Simulation summary

We ran r2SCAN on a (0 1 0) slab of Rh2O3(II)-type In2O3 (slab thickness = 8.3 Å) and found that its surface energy is 1.57 J/m2.